Simulation summary

Crystal; System; Functional; Bond distance of the new P-In bond in the product state [angstrom]; Bond distance of the new H-P bond in the product state [angstrom]
clean mixed-dimer InP(001)-(2×4) surface; "reaction PH2C(CH3)3(g) → PHC(CH3)3* + H* (dissociative adsorption; PHC(CH3)3 goes to the In atom and H to the P atom) at the two atoms of one dimer (bare In and bare P), in-plane supercell area 2.77 nm²"; r2SCAN+rVV10; 2.53; 1.42